First-principles data

r2SCAN run on CaLa2Zn3 [P4/mmm, #123], substitutional cadmium impurity at the zinc site (next to 4 Ca and 4 La), 1 in 12 finished: D(E) averaged from about 0.4 eV below to about 0.4 eV above E_F = 0.760 states/eV per atom
r2SCAN run on Au4ZnGe [Fddd, #70], (100) facet, 9.4 Å film (remark: doubtful: it includes the strain energy of another functional's geometry) finished: γ_surf = 0.51 J/m²
LDA run on TiV2C2, slab cut parallel to the (11-20) plane, about 7 Å thick (on the ordered crystal's own axes), with Cr for the outermost Ti finished: workfunction = 4.19 eV
PET-OMat-S (machine-learned potential) run on Hf5TiN6 [R32, #155], substitutional sodium impurity at the hafnium site (site 1 of 2), 1 in 20 finished: substitution energy = 2.80 eV